According to transition-state theory on RPBE//r²SCAN+rVV10, the reaction PH3(g) → PH2* + H* (dissociative adsorption) at the two atoms of one dimer (bare Si and bare Si) on bromine-passivated (2×1) reconstruction of the silicon (001) surface, outside the reaction site (cell cross-section 2.36 nm² parallel to the surface) (remark: r2SCAN+rVV10 missed its lab check on barriers) has a log10 of the surface reaction rate constant in s⁻¹, starting from the adsorbed state, at 1000 °C of 10.5.
According to transition-state theory on r²SCAN+rVV10, the reaction O-H* + (O)2GaMe* → (O)3Ga* + CH4 (later ligand exchange; following O-H* + GaMe3 → O-GaMe2* + CH4 and then O-H* + O-GaMe2* → (O)2GaMe* + CH4; the grafted Ga is bonded to two O of the surface) on amorphous SiO2 with 4.1 OH per nm² (1.45 nm² cell) (remark: this method missed its lab check on barriers; may be largely strain; one patch of a glass that a learned potential made) has a log10 of the rate coefficient for crossing the barrier, in s⁻¹, at 100 °C of -16.8, a log10 of the rate coefficient for crossing the barrier, in s⁻¹, at 200 °C of -10.7, a log10 of the rate coefficient for crossing the barrier, in s⁻¹, at 300 °C of -6.7 and a log10 of the rate coefficient for crossing the barrier, in s⁻¹, at 400 °C of -3.9.
At the transition-state theory on r²SCAN+rVV10 level, the reaction PH2* → PH* + H* (decomposition of an adsorbed fragment; the group's H moves to a surface Si atom that is two bonds from its site, and its P atom bonds to a surface Si atom that is two bonds from its site) at the two atoms of one dimer (Si-PH2 and Ge-H) on otherwise clean Si(001)-2×1 (2.36 nm² cell) (remark: this method missed its lab check on barriers; a bare dimer is flat rather than buckled in some state; a spin crossing wasn't calculated; its electronic state is in doubt) shows a log10 of the rate coefficient for crossing the barrier, in s⁻¹, at 400 °C of 6.2, a log10 of the rate coefficient for crossing the barrier, in s⁻¹, at 600 °C of 7.7, a log10 of the rate coefficient for crossing the barrier, in s⁻¹, at 800 °C of 8.7 and a log10 of the rate coefficient for crossing the barrier, in s⁻¹, at 1000 °C of 9.3.
At the transition-state theory on HSE06-D3(BJ)//r²SCAN+rVV10 with a CCSD(T) cluster correction level, the etch step (*C)3SiH + HF(g) + H2O(g) → (*C)3SiF + H2(g) + H2O(g) (HF replacing H, with H2O as the proton's relay) on (0001)-oriented 4H-SiC in which every outermost silicon atom carries one hydrogen atom (computational cell spanning 0.98 nm² in the surface plane) (remark: r2SCAN+rVV10 missed its lab check on barriers; on the hexagonally stacked one of this polytype's two terraces) shows a log10 k (k in s⁻¹, reaction from the adsorbed state, 25 °C) of -17.3, a log10 k (k in s⁻¹, reaction from the adsorbed state, 250 °C) of -5.6 and a log10 k (k in s⁻¹, reaction from the adsorbed state, 600 °C) of 0.5.